| Crystal | Space group | expt. | Method | Result |
|---|---|---|---|---|
| As3S5SbTe | P21 | - | r²SCAN+D4 | D_calc 3.97 g/cm3 |
| α-titanium monoxide | - | formation enthalpy -542.7 kJ/mol (monoclinic, 298 K) | PBE | formation enthalpy -2.51 eV atom⁻¹ |